Simulation summary

HSE06 run on α-Al₂O₃ (R3̄c), nearest-neighbor Zr_{Al}–N_{O} pair, charge -1, spin 1/2, about C1 symmetry, nucleus: Al with 6 O at 1.81 to 1.99 Å, 3.58 Å from the atom with the most spin (remark: the isotropic part lacks core polarization) finished: principal ²⁷Al hyperfine coupling of smallest magnitude = 14.2 MHz, intermediate-magnitude principal value of the ²⁷Al hyperfine tensor = 14.5 MHz, largest-magnitude principal value of the ²⁷Al hyperfine tensor = 16.7 MHz
HSE06 run on AlN, nearest-neighbor Si_{Al}–C_{N} pair, charge +1, spin 1/2, about Cs symmetry, nucleus: Al with 3 N at 1.87 to 1.91 Å and 1 C at 1.99 Å, 1.99 Å from the atom with the most spin, mean of 2 alike (remark: the isotropic part lacks core polarization) finished: principal ²⁷Al hyperfine coupling of smallest magnitude = -9.86 MHz, intermediate-magnitude principal value of the ²⁷Al hyperfine tensor = -19.9 MHz, largest-magnitude principal value of the ²⁷Al hyperfine tensor = -21.0 MHz